Simulation summary

compound; case; theory; remark; E(TS) − E(adsorbed state) [eV]; energy of the TS referenced to the separated reactants [eV]; reverse barrier from the adsorbed products [eV]
Si(111) with a full layer of H, one on each top Si atom; etch step (*Si)3SiH + HF(g) + H2O(g) → (*Si)3SiF + H2(g) + H2O(g) (HF replacing H, with H2O as the proton's relay), 1.15 nm² surface cell; RPBE//r2SCAN+rVV10; r2SCAN+rVV10 missed its lab check on barriers; 1.43; 1.23; 2.12